Compound & System & Theory & Ground-state spin multiplicity \\
\hline
gaseous CrOBr2⁻ & anion of: dibromooxochromium & ωB97M-V//ωB97X-D3(BJ) & 4 \\